## Ge$_3$C (space group C2/m, monoclinic)
LDA results
volume: 16 Å³ per atom

## HfSiC2 (space group P63mc)
HSE06 results
calculated smallest direct gap: 1.835 eV